Computed values

With r2SCAN meta-GGA, we obtain for ZrIrGe₂ (Immm) a states at the Fermi level per eV per atom of its element (Zr 4d) of 0.58, a states at the Fermi level per eV per atom of its element (Ir 5d) of 0.24, a states at the Fermi level per eV per atom of its element (Ge 4s) of 0.021 and a states at the Fermi level per eV per atom of its element (Ge 4p) of 0.15.

With r²SCAN+rVV10, we obtain for FrLiCdTe₂ (I4̄m2) a mean Bader charge (Fr) of 0.78 e, a mean Bader charge (Li) of 0.88 e, a mean Bader charge (Cd) of 0.50 e and a mean Bader charge (Te) of -1.08 e.

With r2SCAN meta-GGA, we obtain for CaScCu2 (P4/mmm) a states at the Fermi level of 0.78 per eV per atom.

Calculations on Mn₃Al₂Ge (Cmmm) with r2SCAN meta-GGA yield an elastic constant (C11) of 206 GPa, an elastic constant (C12) of 54.6 GPa, an elastic constant (C13) of 65.0 GPa, an elastic constant (C22) of 211 GPa, an elastic constant (C23) of 63.5 GPa and an elastic constant (C33) of 156 GPa.

With r2SCAN meta-GGA, we obtain for LaCr₂C₂ (Fddd) a colour CIELAB (L*) of 73, a colour CIELAB (a*) of 4, a colour CIELAB (b*) of 6 and a colour CIELAB (C*) of 7.

Calculations on ordered LaCu₂Ge₁.₅Si₀.₅ (P4̄m2) with r2SCAN meta-GGA yield an interband ε2 (3 eV) of 13 and an interband ε2 (5 eV) of 8.1.

With r2SCAN meta-GGA, we obtain for SrRu2Sn3 (Cmcm) an interband ε2 (3 eV) of 9.3 and an interband ε2 (5 eV) of 11.

Calculations on SrCr₂SnO₆ (R3) with r²SCAN+U yield an electron mass (in the ab plane) of 0.71 m_e and an electron mass (along c) of 0.70 m_e.

With r2SCAN meta-GGA, we obtain for τ-boride Hf₂Ni₂₁B₆ an interband ε2 (0.5 eV) of 89, an interband ε2 (0.75 eV) of 75, an interband ε2 (1 eV) of 41, an interband ε2 (1.25 eV) of 24, an interband ε2 (1.5 eV) of 25 and an interband ε2 (2 eV) of 20.

With r2SCAN meta-GGA, we obtain for Sr₂Pd₃Ge₄Si (P4̄m2) an electrons per atom (filled shells, Si 3p) of 2.7 and a band centre from the Fermi level (filled shells, Si 3p) of -4.12 eV.

Calculations on L12 La₃In (Pm3̄m) with r2SCAN meta-GGA (remark: metallic, and in good metals electrons carry most of the heat) yield a bulk over shear modulus of 1.56, a longitudinal sound speed of 3.16 km/s, a transverse sound speed of 1.86 km/s, a mean sound speed of 2.06 km/s, a Debye temperature of 192 K and a minimum lattice thermal conductivity of 0.37 W/(m K).

With r²SCAN+U, we obtain for K2CaCoF6 (P2/m) a volume of 15.2 Å³/atom.